Computed values

amorphous Al2O3 with 7.2 OH groups/nm², surface O atom (bonded to 2 Al, and to O of the adsorbate; 3.3 Å below the adsorbate-free surface's top heavy atom) beside adsorbed atomic O, adsorbate coverage of 0.90 per nm² / r2SCAN+rVV10 (remark: one small patch, and a learned potential made the glass; the surface is metastable, as it has a lower form; at best metastable, as a reacted form is lower; a bond of the surface opens) / bonded O–Al distance: 1.80 angstrom / surface–adsorbate O–O bond distance: 1.49 angstrom